Calculated properties

formula & space group & case & theory & remark & result \\
\hline
silylated SiO₂ (α-cristobalite, (101) face) with 2.4 –OSi(CH₃)₃ and 2.4 residual OH per nm² & - & surface C atom (bonded to 3 H, and to C of the adsorbate; 2.0 Å below the adsorbate-free surface's top heavy atom) beside reacted hexafluorobutadiene (turned into C5H3F6 (with CH3 from the slab, on Si)), surface concentration Γ = 0.61 nm⁻² & r2SCAN+rVV10 & one of several forms of this termination; other products may be lower & r(C-H) 1.09 Å; C–C bond distance to the adsorbed species 1.50 Å \\
second intermediate in the aqueous oxidation of the Ge-Si bond of Ge(SiH3)(OH)2-SiH3 (a cluster model of SiGe) by HO2⁻ & - & 1 further explicit water, etchant at 1 mol/L, multistep oxidation; at this point: with the bond broken and nothing in its place & ωB97M-V/SMD//B3LYP-D4 & - & charge of the central Ge in Knizia's intrinsic atomic orbital scheme 0.36 e; IAO charge on the leaving Si 1.02 e \\
aqueous-phase ligand exchange between [Hf(OH)₄(H₂O)₂] and CH₂O₂ yielding [Hf(CHO₂)(OH)₃(H₂O)₂] + H₂O & - & ligand, in any protonation state: formate & ωB97M-V/SMD//B3LYP-D4 with 12 explicit outer waters plus a DLPNO-CCSD(T) correction found without them & not checked against measurements, and ωB97M-V/SMD's mean absolute error on binding constants is 1.8 log units & logarithmic equilibrium constant log K at 25 °C 4.9 \\
cyclo[CCHCHCHCH]_ad + O_ad → cyclo[CCCHCHCH]_ad + OH_ad on the (111) surface of Mo & - & - & harmonic transition-state theory on optB88-vdW//rev-vdW-DF2 & the same calculation in rev-vdW-DF2 missed its lab check on barriers & log10 k_fwd (s⁻¹ per site, unit coverages) at 200 °C 2.3; log10 k_fwd (s⁻¹ per site, unit coverages) at 300 °C 4.1; log10 k_fwd (s⁻¹ per site, unit coverages) at 400 °C 5.5; 300 °C reverse rate constant per site at unit coverages, log10(k/s⁻¹) 3.4 \\
gaseous HfBr2 & - & - & ωB97M(2)//PBE0-D3(BJ) & - & ΔEST (ET − ES) 36.5 kJ mol⁻¹ \\
gas-phase ion-pair formation e⁻ + BaMe2 → BaMe⁺ + CH3⁻ + e⁻ & - & - & CCSD(T)//ωB97X-D3(BJ) & not checked against measurements & thermodynamic threshold energy at 0 K 6.62 eV \\
gas-phase reaction HfPh(NMe2)3 → Hf(NMe2)3 + Ph & - & - & ωB97M(2)//PBE0-D3(BJ) & not checked against measurements & ΔH_diss(298 K) of the bond 391.2 kJ mol⁻¹ \\
Al & Fm3̄m & substitutional Ir on the Al site at the (111) intrinsic stacking fault, vs. its position in the bulk host & RPBE on rescaled r2SCAN geometries (VASP) & not checked against measurements; a relaxation didn't converge; the reference site may not be converged & E_site at d = 1.2 Å from the fault center (hexagonal layer) 0.095 eV; segregation energy in a cubic-stacked layer 3.5 Å from the fault centre 0.129 eV; segregation energy in a cubic-stacked layer 5.8 Å from the fault centre -0.085 eV \\
a-Al₂O₃ with a surface OH coverage of 7.2 per nm² & - & reaction Mo(CO)6 → Mo(CO)5* + CO at a full inhibitor layer of ethanol (bound by EtOH + OH* → C2H5O* + H2O; 5.4 per nm²), 1.11 nm² surface unit cell & ωB97M-V//r2SCAN+rVV10 & not checked against measurements; a higher saddle may lie on the way; a surface atom is drawn up, over an unknown barrier; an unconfirmed saddle; one patch of a glass that a learned potential made; the slab has a lower form & apparent activation energy relative to the separated reactants 2.12 eV; activation barrier relative to the adsorbed state 2.78 eV \\
neutral C atom interacting with a neutral Nb atom in vacuum & - & lowest electronic state obtained, classical binary collision, repulsive part of the potential only, energy in the centre-of-mass frame & scalar-relativistic PBE0 & not checked against measurements & cross section for momentum transfer at an energy of 100 eV 2.41 Å²; cross section for momentum transfer at an energy of 300 eV 1.44 Å²; cross section for momentum transfer at an energy of 1000 eV 0.673 Å²; cross section for momentum transfer at an energy of 3000 eV 0.293 Å² \\
gaseous MoCpCl(CO) & - & name: carbonylchloro(cyclopentadienyl)molybdenum & ωB97X-D3(BJ) & - & ZPE correction 2.564 eV \\
clean (110) surface of tungsten & - & reaction toluidine → C7H8N* + H* (by C-H scission; toluidine = p-toluidine), 1.13 nm² surface unit cell, gas-phase pressure of 10 Pa & transition-state theory on rev-vdW-DF2//r2SCAN+rVV10 & this method missed its lab check on sticking probabilities & log₁₀ of the net reaction rate per surface site (s⁻¹) at 150 °C, side reactions ignored 4.4; log₁₀ of the net reaction rate per surface site (s⁻¹) at 250 °C, side reactions ignored 4.3; log₁₀ of the net reaction rate per surface site (s⁻¹) at 350 °C, side reactions ignored 4.3; log₁₀ of the net reaction rate per surface site (s⁻¹) at 450 °C, side reactions ignored 4.3 \\